First-principles data

| Formula | Symmetry | Functional | Result |
|---|---|---|---|
| Ca2EuV2O8 | R-3m, No. 166 | DFT-r2SCAN | 5d orbital population per Eu atom (occupied states) 0.8; mean energy of the filled europium 5d states measured from the valence band edge -5.97 eV; 4f orbital population per Eu atom (occupied states) 6.8; mean energy of the filled europium 4f states measured from the valence band edge -0.14 eV; 3d orbital population per V atom (occupied states) 3.0; mean energy of the filled vanadium 3d states measured from the valence band edge -6.57 eV |
| Sr2Ni4SnSb3 | P-4m2, No. 115 | DFT-r2SCAN | V_zz at the Sr nucleus 1.53 ×10²¹ V/m²; η of the EFG at Sr 0.72; size of the Sr NMR quadrupolar coupling C_Q 11.3 MHz; highest Sr NQR frequency 1.80 MHz; V_zz at the Sn nucleus -18.2 ×10²¹ V/m²; η of the EFG at Sn 0.00 |
| Sc3RuC4 | Immm, No. 71 | DFT-r2SCAN | B_0 193 GPa |
| YAu2GaAl | P4/nmm, No. 129 | DFT-r2SCAN | ρλ product along the least favorable axis 21.0 ×10⁻¹⁶ Ω m² |
| half-Heusler LiInGe | F-43m, No. 216 | DFT-r2SCAN | E_form -0.33 eV per atom |
| Cs2YbBrCl3 | I4mm | DFT-HSE06 | computed band gap E_g 2.89 eV |
| SrBiPuO6 | P-31c, No. 163 | DFT-r2SCAN | E_form -2.29 eV per atom |
| MgGeTe2 | R-3m | r²SCAN+rVV10 | mean energy of the filled tellurium 5p states measured from the valence band edge -2.80 eV |
| Y3Ag4Zn4 | Immm | DFT-r2SCAN | computed band gap E_g 0.00 eV |
| CsHgScCl6 | P312, No. 149 | r²SCAN+rVV10 | size of the Sc NMR quadrupolar coupling C_Q 2.21 MHz; highest Sc NQR frequency 0.473 MHz; V_zz at the Cl nucleus -6.84 ×10²¹ V/m²; η of the EFG at Cl 0.67; size of the Cl NMR quadrupolar coupling C_Q 13.5 MHz; highest Cl NQR frequency 7.25 MHz |
| CsClO3 | R3m, No. 160 | DFT-HSE06 | computed smallest valence-to-conduction band separation at the same k-point 6.99 eV; computed band gap with SOC 6.96 eV |
| PbAmI4 | C2/m, No. 12 | r²SCAN+rVV10 shifted to the HSE06 gap | computed absorption onset relative to the band gap 0.36 eV; threshold energy for direct absorption of 10 per micrometer 3.04 eV; direct contribution to the absorption coefficient at 589 nm 0.45 per μm; ideal solar conversion efficiency of a 0.5 micron thick PV cell without phonon-assisted absorption 16.9 % |